DFT results

Q: What does DFT (PBE) give for Ni3Ag3Sn2 (space group P-4m2)?
A: The density of states within about 0.2 eV of the Fermi level is 0.566 states/eV per atom.

Task: estimate the WC+SOC result for TaVCo6 (space group P-6m2) (at 4 GPa).
Answer: density of states within about 0.2 eV of the Fermi level 0.897 states/eV per atom

Q: What does DFT (PBEsol) give for rhombohedral bismuth (under biaxial strain of -1.5% in the (0001) plane, other dimensions fixed)?
A: The density of states within about 0.2 eV of the Fermi level is 0.102 states/eV per atom, the energy relative to the unstrained cell is 5.413 meV/atom and the mean in-plane stress, positive in tension is -1.724 GPa.

Task: estimate the r2SCAN meta-GGA result for VSnS4 (space group P-3m1) (remark: doubtful).
Answer: density of states within about 0.2 eV of the Fermi level 0.299 states/eV per atom and spin polarisation near the Fermi level 92.20 %

Task: estimate the WC result for CdPbO2 (space group P4/mmm).
Answer: density of states within about 0.2 eV of the Fermi level 0.100 states/eV per atom

Q: What does r2SCAN meta-GGA give for VTaO4 (space group Cmmm) (remark: doubtful: the average over energy may be far from the value at the Fermi level itself, and can even change the other way)?
A: The density of states within about 0.2 eV of the Fermi level is 0.367 states/eV per atom.

Q: What does r2SCAN meta-GGA give for Ag (space group Im-3m) (remark: doubtful)?
A: The density of states within about 0.2 eV of the Fermi level is 0.269 states/eV per atom.

Task: estimate the DFT (PBEsol) result for InBSi (space group P6_3/mmc).
Answer: density of states within about 0.2 eV of the Fermi level 0.242 states/eV per atom

Task: estimate the WC result for RuCo2Si6 (space group P-3m1) (uniaxially strained by +3% along [0001]).
Answer: density of states within about 0.2 eV of the Fermi level 0.328 states/eV per atom

Task: estimate the PW91 result for RbGaCuAs2 (space group P-4m2) (remark: doubtful).
Answer: density of states within about 0.2 eV of the Fermi level 0.202 states/eV per atom

Q: What does DFT (PBE) give for WHfC2 (space group P-6m2)?
A: The density of states within about 0.2 eV of the Fermi level is 0.319 states/eV per atom and the mean Fermi velocity is 7.011 10⁵ m/s.

Q: What does r2SCAN meta-GGA give for ScY (space group R-3m)?
A: The density of states within about 0.2 eV of the Fermi level is 1.678 states/eV per atom and the mean Fermi velocity is 2.760 10⁵ m/s.

Q: What does PBEsol+D3(BJ) give for In2GaSb3 (space group P3m1) (remark: doubtful)?
A: The density of states within about 0.2 eV of the Fermi level is 0.024 states/eV per atom.

Q: What does r2SCAN+rVV10 give for WReSe4 (space group P-6m2) (pressurized to 3 GPa)?
A: The density of states within about 0.2 eV of the Fermi level is 0.384 states/eV per atom, the spin polarisation near the Fermi level is 36.39 % and the largest spin moment on one atom is 0.650 μB.

Q: What does DFT (PBE) give for Li2PdIn (space group F-43m) (+2.25% [111] uniaxial strain, lateral dimensions fixed)?
A: The density of states within about 0.2 eV of the Fermi level is 0.375 states/eV per atom and the mean Fermi velocity is 8.784 10⁵ m/s.

Task: estimate the DFT-LDA result for rock-salt scandium monocarbide.
Answer: density of states within about 0.2 eV of the Fermi level 0.668 states/eV per atom and mean Fermi velocity 5.903 10⁵ m/s

Q: What does r2SCAN meta-GGA give for HfV2N3 (space group P-3m1)?
A: The density of states within about 0.2 eV of the Fermi level is 0.690 states/eV per atom.

Task: estimate the DFT (PBE) result for Zr2HfN3 (space group Immm).
Answer: density of states within about 0.2 eV of the Fermi level 0.314 states/eV per atom

Q: What does DFT (PBEsol) give for Si4CGe3 (space group Amm2) (uniaxially strained by -1.6% along [010]) (remark: doubtful)?
A: The density of states within about 0.2 eV of the Fermi level is 0.135 states/eV per atom.

Task: estimate the vdW-DF-C09 result for Bi2RuVO6 (space group P4/mmm).
Answer: density of states within about 0.2 eV of the Fermi level 0.620 states/eV per atom, spin polarisation near the Fermi level 52.60 % and largest spin moment on one atom 0.901 μB

Q: What does DFT (PBEsol) give for a sheet of Zr2SSe2Te (-1% biaxial strain in its plane) (remark: doubtful)?
A: The density of states within about 0.2 eV of the Fermi level is 0.164 states/eV per atom.

Task: estimate the LAK result for Sr2HfNbO6 (space group P4/mmm).
Answer: density of states within about 0.2 eV of the Fermi level 0.245 states/eV per atom

Q: What does r2SCAN meta-GGA give for Pd2Au (space group Cmcm)?
A: The density of states within about 0.2 eV of the Fermi level is 1.130 states/eV per atom.

Task: estimate the DFT-LDA result for Sc6GaC2Bi (space group P4/mmm).
Answer: density of states within about 0.2 eV of the Fermi level 0.471 states/eV per atom

Q: What does DFT-LDA give for AgCuAl2 (space group P-6m2) (biaxially strained by +1% in the (10-10) plane)?
A: The density of states within about 0.2 eV of the Fermi level is 0.253 states/eV per atom.

Task: estimate the DFT (PBE) result for VNbC2 (space group P4/mmm).
Answer: density of states within about 0.2 eV of the Fermi level 0.526 states/eV per atom, mean Fermi velocity 4.974 10⁵ m/s, shear modulus (Hill average) 204.4 GPa, Young's modulus (Hill average) 498.3 GPa, elastic constant C11 558.5 GPa and elastic constant C12 208.2 GPa

Task: estimate the DFT (PBEsol) result for In2B2P3As (space group Pmm2) (biaxially strained by -1.5% in the (100) plane).
Answer: density of states within about 0.2 eV of the Fermi level 0.052 states/eV per atom, energy relative to the unstrained cell 5.179 meV/atom and mean in-plane stress, positive in tension -3.127 GPa

Task: estimate the DFT (PBE) result for HFeSe2 (space group Pnnm) (biaxially strained by +1% in the (001) plane) (remark: doubtful).
Answer: density of states within about 0.2 eV of the Fermi level 0.473 states/eV per atom and spin polarisation near the Fermi level -11.71 %

Task: estimate the DFT (PBEsol) result for NbOTe (space group Cmmm).
Answer: density of states within about 0.2 eV of the Fermi level 0.729 states/eV per atom

Q: What does r2SCAN meta-GGA give for FeCoNi2 (space group F-43m)?
A: The density of states within about 0.2 eV of the Fermi level is 0.998 states/eV per atom, the mean Fermi velocity is 2.841 10⁵ m/s, the spin polarisation near the Fermi level is -71.57 % and the largest spin moment on one atom is 3.006 μB.

Task: estimate the r2SCAN meta-GGA result for MoSi2-type Hf2Cu (space group I4/mmm) (+1.6% biaxial strain in the (001) plane).
Answer: density of states within about 0.2 eV of the Fermi level 0.509 states/eV per atom, mean Fermi velocity 3.808 10⁵ m/s, energy relative to the unstrained cell 5.170 meV/atom and mean in-plane stress, positive in tension 2.846 GPa

Task: estimate the DFT (PBEsol) result for Co3Mn (space group Pm-3m) (biaxially strained by +0.5% in the (001) plane) (remark: doubtful).
Answer: density of states within about 0.2 eV of the Fermi level 1.938 states/eV per atom, mean Fermi velocity 2.158 10⁵ m/s, energy relative to the unstrained cell 0.675 meV/atom and mean in-plane stress, positive in tension 2.338 GPa